Simulation summary

According to HSE06, InGa3Al4N8 in P3m1 has a theoretical widest DOS gap near the Fermi level EF of 2.549 eV and a theoretical energy gap between occupied and unoccupied states of 2.549 eV.
At the PBEsol level, the (111) surface of Y2FeGa6 in Fm-3m (9.9 Å film) shows an average distance from each atom to its closest neighbor of 2.548 angstrom, a z_max − z_min of the slab's atomic positions of 7.998 angstrom and a minimum distance between any two atoms of 2.420 angstrom.
According to HSE06, the (3 1 1) facet of cubic V-Ir compound VIr3 in #221 (thickness t = 4.6 Å) has a theoretical band gap Eg of 0.0 eV.
At the vdW-DF-C09 level, Ti2MoN3 in P4/mmm shows a mean density of states in a window of roughly ±0.4 eV centred on EF of 0.747 states/eV per atom.
At the HSE06 level, SrSnCdSb2 in Cmc21 shows a mean density of states in a window of roughly ±0.4 eV centred on EF of 0.094 states/eV per atom.
According to WC, the neutral V_Sr defect in hexagonal SrNi3Si2 (strontium nickel silicide) in #194 (36-atom simulation cell, with respect to the elemental phases) (remark: doubtful: it includes the strain energy of another functional's geometry) has an E_form of 3.7 eV.
According to PBEsol, the (1 0 1) facet of tetragonal Cu2ZnI4 (copper zinc iodide) in #121 (thickness t = 21.3 Å) has an EA of 3.3 eV.
At the WC level, monoclinic CaYS2 (calcium yttrium sulfide) in #12 shows a volume of 21 Å^3/atom.
At the LDA level, the neutral H_i defect in hexagonal Mg-Pd-Ag compound Mg3Pd2Ag3 in #189 (24-atom simulation cell, with respect to the elemental phases) (remark: doubtful: it includes the strain energy of another functional's geometry) shows an E_form of -0.2 eV.
According to HSE12, the (10-10) facet of hexagonal Sc2HfB6 (scandium hafnium boride) in #191 (thickness t = 14.1 Å) (remark: doubtful: it includes the strain energy of another functional's geometry) has a surface energy per unit area of 3.4 J/m2.
According to r2SCAN, a (110) slab of Tb-Pd-Sn compound TbPd2Sn (around 10 angstroms thick, outermost tin swapped out for lead) (remark: doubtful: the cell isn't fully relaxed) has a mean density of states in a window of roughly ±0.2 eV centred on EF of 1.404 states/eV per atom, a spin polarization around the Fermi energy of -55.85 % and a largest local magnetic moment (spin contribution) of 5.966 μB.
According to r2SCAN+rVV10, orthorhombic MgSnO2 (magnesium tin oxide) in #25 has a cell parameter a of 3.758 angstrom, a lattice parameter b of 11.41 angstrom, a cell length c of 4.661 angstrom, a density ρ of 4.363 g/cc, an average distance from each atom to its closest neighbor of 2.042 angstrom and an average spacing between neighboring layers of 4.661 angstrom.
At the HSE12s level, the (010) surface of SnGe4Si in Cm (4.1 Å film, hydrogen-capped) shows a theoretical band gap Eg of 2.6 eV.
According to HSE06, the Pd_Cu defect in orthorhombic Ag-Cu-In compound AgCuIn4 in #66 (1 of 6 replaced) (remark: doubtful) has an energy of substitution of -1.5 eV.
According to PBEsol, the Sb_Fe defect in L21 GaCo2Fe (1 of 8 replaced) has an energy of substitution of 1.2 eV.
At the LDA level, the (0 1 0) facet of monoclinic SiGe in #11 (H-terminated 5.9 Å slab) shows an EA of 3.4 eV.
According to r2SCAN, the Tc_Re defect in cubic Ba2CoReO6 (barium cobalt rhenium oxide) in #225 (1 of 4 replaced) (remark: not the ground state) has a largest local magnetic moment (spin contribution) of 2.696 μB.
At the HSE06 level, orthorhombic Mo-W-Pt-Cu compound Mo2WPt6Cu3 in #65 (remark: doubtful: it includes the strain energy of another functional's geometry) shows a ΔHf of -0.3 eV per atom.
At the vdW-DF-cx level, tetragonal Ca-Mg-Cu compound CaMg2Cu2 in #139 shows a mean density of states in a window of roughly ±0.4 eV centred on EF of 0.467 states/eV per atom.
According to HSE06, the K_Cs defect (10-fold site) in triclinic CsPH in #1 (1 of 12 replaced) has an energy of substitution of 0.2 eV.
According to r2SCAN, the (0 1 0) facet of orthorhombic V-Ir compound V5Ir in #65 (thickness t = 18.7 Å) has a surface energy per unit area of 3.3 J/m2.
At the r2SCAN level, the neutral V_Ti defect in trigonal Nb3Ti3Ge2Si in #157 (27-atom host supercell) shows an average displacement of first-nearest-neighbor atoms away from the defect site of -0.065 angstrom and a largest host-atom relaxation distance of 0.424 angstrom.
According to GAM, a 2D sheet of Sb4STe5 has an EA of 4.3 eV.
According to MACE-MPA-0+D3(BJ) (machine-learned potential), the (0 0 1) facet of monoclinic Ag2TeO3 in #14 (thickness t = 3.6 Å) has a surface energy per unit area of 0.5 J/m2.
At the HSE06 level, orthorhombic Hf3GaO (hafnium gallium oxide) in #63 shows a ΔHf of -1.3 eV per atom.
At the HSE06 level, the (100) surface of Cd5STe4 in Imm2 (4.5 Å film) shows an E_vac − E_VBM of 6.0 eV.
According to HSE06, Tl substituting for In (11-fold site) in SrAg6In4 in P3 (1 in 12) has a mean density of states in a window of roughly ±0.4 eV centred on EF of 0.343 states/eV per atom.
At the PBEsol+DMFT level, a neutral native vanadium interstitial in hexagonal TaV3Te8 (tantalum vanadium telluride) in #187 (36-atom host supercell) shows a maximum long-time d-shell magnetic moment in the paramagnetic phase of 2.772 μB and a largest equal-time local magnetic moment of any d shell of 3.026 μB.
According to r2SCAN, Ba3Sr3Mg2 in C2/m has a cell parameter a of 8.529 angstrom, a lattice parameter b of 22.17 angstrom, a cell length c of 6.023 angstrom, a density ρ of 2.979 g/cc, an average distance from each atom to its closest neighbor of 3.820 angstrom and an average distance from Sr to its 4 nearest neighbors of 3.870 angstrom.
According to PBEsol, the (11-20) facet of hexagonal Sc-Ag-Ga compound ScAgGa in #194 (thickness t = 6.7 Å) has an electron work function of 4.4 eV.
According to r2SCAN, the (1 1 0) facet of cubic Sc-Pd-Au-Zn compound ScPdAuZn in #216 (thickness t = 13.5 Å) has a surface energy per unit area of 1.2 J/m2.
At the PBEsol level, the Sn_Ga defect in tetragonal Sc2Ni4GaGe3 (scandium nickel gallium germanide) in #115 (1 of 4 replaced) shows a mean density of states in a window of roughly ±0.4 eV centred on EF of 0.613 states/eV per atom.